[r2SCAN meta-GGA] Sc2HfNi3 [Cmmm, no. 65]: lightness (L*) = 67, CIELAB red-green coordinate a* = 0.00, colour coordinate b* = -3, C* (CIELAB color) = 3
[r2SCAN meta-GGA] Sc2RhAl3 [R-3m]: lightness (L*) = 79, CIELAB red-green coordinate a* = 2, colour coordinate b* = 12, C* (CIELAB color) = 13